r²SCAN predicts that Hf2MoNi (P4/mmm) has an imaginary dielectric function ε2 (interband only) at 3 eV of 16 and an imaginary dielectric function ε2 (interband only) at 5 eV of 15.
r²SCAN predicts that B6Pr2Re3 (C2/c) has an imaginary dielectric function ε2 (interband only) at 0.5 eV of 38, an imaginary dielectric function ε2 (interband only) at 0.75 eV of 30, an imaginary dielectric function ε2 (interband only) at 1 eV of 24, an imaginary dielectric function ε2 (interband only) at 1.25 eV of 20, an imaginary dielectric function ε2 (interband only) at 1.5 eV of 21 and an imaginary dielectric function ε2 (interband only) at 2 eV of 21.
r²SCAN predicts that MoPt2Si3 (Pmc21) has an imaginary dielectric function ε2 (interband only) at 3 eV of 16 and an imaginary dielectric function ε2 (interband only) at 5 eV of 15.
r²SCAN gives Sc5ZrIr4 (P4/mmm) an imaginary dielectric function ε2 (interband only) at 0.5 eV of 78, an imaginary dielectric function ε2 (interband only) at 0.75 eV of 78, an imaginary dielectric function ε2 (interband only) at 1 eV of 59, an imaginary dielectric function ε2 (interband only) at 1.25 eV of 39, an imaginary dielectric function ε2 (interband only) at 1.5 eV of 29 and an imaginary dielectric function ε2 (interband only) at 2 eV of 15.